First-principles data

Ag₂HgI₄ (I4̄), (102) surface, outermost layer I, subsurface Ag₂HgI₂, from the bulk band edges / r²SCAN+rVV10 / CBM depth below vacuum 4.6 eV
Sr8PtSi2O14 (C2), (20-1) surface, ending in O over SiO, from the bulk band edges / r²SCAN / CBM depth below vacuum 2.3 eV
PbFCl-type PrOCl (P4/nmm), (001) surface, outermost layer Cl, subsurface Pr, from the bulk band edges / r²SCAN (remark: 4f levels left out) / CBM depth below vacuum 2.3 eV
Rb₄CuSi₂O₇ (P1̄), (011̄) surface, outermost layer O, subsurface Rb, from the bulk band edges / HSE / CBM depth below vacuum 1.2 eV
Ba₂ScInS₅ (Cmc2₁), (010) surface, outermost layer S, subsurface InS, from the bulk band edges / HSE / CBM depth below vacuum 3.7 eV
huntite-type YGa3(BO3)4 (R32), (11-23) surface, ending in O (out of BO) over half a plane of B, Y, half a plane of O, O, O, half a plane of Ga, BO, 2 O, half a plane of O and Ga, from the bulk band edges / r²SCAN / CBM depth below vacuum 1.8 eV
La₂OSeF₂ (R3̄m), (101̄7) surface, outermost layer F, subsurface O, from the bulk band edges / HSE / CBM depth below vacuum 1.9 eV
Ba2Sr3Sb4 (P21/c), (010) surface, ending in Ba over Sr, from the bulk band edges / r²SCAN+rVV10 / CBM depth below vacuum 2.1 eV